Simulation summary

[r2SCAN+U+rVV10] MgNiI4 (P2/m): electron affinity (EA) of a single layer = 4.44 eV, monolayer thickness t (top to bottom atomic plane) = 3.29 Å, layer strain upon isolation from the bulk = 0.0 %, bulk interlayer spacing = 6.77 Å, shortest interatomic distance between layers = 4.24 Å